Computed values

Task: estimate the rev-vdW-DF2 result for WMoTe4 (No. 187) (biaxial ε_∥ = +1%, (0001) plane).
Answer: mean electron mass 0.48 m_e